Simulation summary

Within transition-state theory on rev-vdW-DF2//r2SCAN+rVV10, the reaction [C2F3O2]* + MoCl5 → Cl* + [C2F3O2]MoCl4 at a full inhibitor layer of CF3COOH (bound by CF3COOH + OH* → C2O2F3* + H2O; 3.4 per nm²) on amorphous SiO2 with 4.1 OH per nm² (1.45 nm² cell, gas at 10 Pa) (remark: not checked against measurements; one patch of a glass that a learned potential made; the slab has a lower form; with estimated vibrations) is found to have a kB T² d ln k/dT for the reaction from the adsorbed state at 400 °C of 1.82 eV, a log10 of the rate constant from the adsorbed state in s⁻¹ at 400 °C of -0.4, a log10(k_rev/s⁻¹) at 400 °C of 4.1 and a log10 of the fraction of impinging molecules that react at 400 °C of -14.8.